Computed values

We ran rev-vdW-DF2 on CH2CH2I adsorbed on Ru(0001) precovered with 9.8 O per nm² (1.02 nm² cell) and found that its net Bader charge on the adsorbate is 0.13 e, its work function change on adsorption is -0.96 eV and its highest harmonic wavenumber of the adsorbate is 3056 cm-1.